Computed values

compound	symmetry	lab value	functional	result
NbInBr<sub>5</sub>	Imma	-	GGA-PBEsol	density 3.924 g/cm³; average nearest-neighbor distance ⟨d<sub>NN</sub>⟩ 2.625 Å; a 8.798 Å; b 9.812 Å; lattice parameter c 11.91 Å; average distance from the Br site to the atoms in its nearest-neighbour shell 2.555 Å
SnZr2Te3Se3	P3m1	-	rev-vdW-DF2	density 6.014 g/cm³; average nearest-neighbor distance ⟨d<sub>NN</sub>⟩ 2.786 Å; a 3.889 Å; lattice parameter c 19.42 Å; avg. NN distance at the Zr site (6 neighbors) 2.810 Å
ordered Mg<sub>0.5</sub>Zn<sub>0.5</sub>LaIn	Immm	-	r²SCAN	density 5.974 g/cm³; average nearest-neighbor distance ⟨d<sub>NN</sub>⟩ 3.049 Å; a 4.408 Å; b 4.645 Å; lattice parameter c 16.21 Å; avg. NN distance at the In site (9 neighbors) 3.169 Å
Sb<sub>2</sub>MoO<sub>6</sub>	Aea2	-	GGA-PBEsol	density 5.826 g/cm³
triclinic C8H24Cl2AgN4O8	P-1	-	r²SCAN+D3(BJ)	density 1.919 g/cm³; average nearest-neighbor distance ⟨d<sub>NN</sub>⟩ 1.196 Å; a 7.677 Å; b 7.949 Å; lattice parameter c 8.308 Å; avg. NN distance at the Ag site (4 neighbors) 2.222 Å
Ir6Pt	C2/m	-	r²SCAN	density 22.29 g/cm³; average nearest-neighbor distance ⟨d<sub>NN</sub>⟩ 2.689 Å; a 8.627 Å; b 3.853 Å; lattice parameter c 6.107 Å; interaxial angle β in the conventional cell 98.16 °
Pd<sub>8</sub>PtCo<sub>2</sub>	C2/m	-	r²SCAN	density 12.13 g/cm³; average nearest-neighbor distance ⟨d<sub>NN</sub>⟩ 2.663 Å; a 13.96 Å; b 3.876 Å; lattice parameter c 6.103 Å; interaxial angle β in the conventional cell 105.2 °
OsZr<sub>2</sub>Si<sub>2</sub>	C2/m	-	r²SCAN	density 8.352 g/cm³; average nearest-neighbor distance ⟨d<sub>NN</sub>⟩ 2.533 Å; a 10.06 Å; b 4.040 Å; lattice parameter c 9.547 Å; interaxial angle β in the conventional cell 118.5 °
CuGe<sub>2</sub>	C2/m	-	GGA-PBEsol	density 7.190 g/cm³; average nearest-neighbor distance ⟨d<sub>NN</sub>⟩ 2.513 Å; a 9.178 Å; b 3.727 Å; lattice parameter c 6.876 Å; interaxial angle β in the conventional cell 124.9 °
ordered Hf<sub>0.25</sub>Zr<sub>0.25</sub>Ti<sub>0.5</sub>PdCuZn	I-42m	-	r²SCAN	density 9.182 g/cm³; average nearest-neighbor distance ⟨d<sub>NN</sub>⟩ 2.647 Å; a 6.143 Å; lattice parameter c 12.53 Å; average distance from the Zn site to the atoms in its nearest-neighbour shell 2.791 Å
Hg<sub>4</sub>Pd<sub>2</sub>Y<sub>3</sub>	C2/m	-	r²SCAN	density 10.50 g/cm³; average nearest-neighbor distance ⟨d<sub>NN</sub>⟩ 2.843 Å; a 11.27 Å; b 4.648 Å; lattice parameter c 8.976 Å; interaxial angle β in the conventional cell 120.4 °
ordered SnCd<sub>1.5</sub>Hg<sub>1.5</sub>SeTe<sub>3</sub>	P1	-	HSE	density 6.548 g/cm³; average nearest-neighbor distance ⟨d<sub>NN</sub>⟩ 2.764 Å; a 8.865 Å; b 8.899 Å; lattice parameter c 9.093 Å; avg. NN distance at the Sn site (4 neighbors) 3.102 Å
NiGe	I4/mmm	-	r²SCAN	density 7.926 g/cm³; average nearest-neighbor distance ⟨d<sub>NN</sub>⟩ 2.370 Å; a 2.970 Å; lattice parameter c 12.48 Å; shortest distance between nickel and a neighbouring atom 2.370 Å
KErS2	P63/mmc	-	GGA-PBEsol	density 4.534 g/cm³; average nearest-neighbor distance ⟨d<sub>NN</sub>⟩ 2.825 Å; a 3.986 Å; lattice parameter c 14.40 Å; avg. NN distance at the K site (6 neighbors) 3.157 Å
AuSn	Immm	AuSn (NiAs type, P63/mmc): density = 11.6 g/cm³	GGA-PBEsol	density 11.66 g/cm³; average nearest-neighbor distance ⟨d<sub>NN</sub>⟩ 2.826 Å; a 3.803 Å; b 4.182 Å; lattice parameter c 5.653 Å; avg. NN distance at the Au site (13 neighbors) 3.427 Å
Al<sub>3</sub>PdY<sub>4</sub>	Pmm2	-	r²SCAN	density 4.646 g/cm³; average nearest-neighbor distance ⟨d<sub>NN</sub>⟩ 2.893 Å; a 3.856 Å; b 4.428 Å; lattice parameter c 11.36 Å; avg. NN distance at the Pd site (9 neighbors) 2.979 Å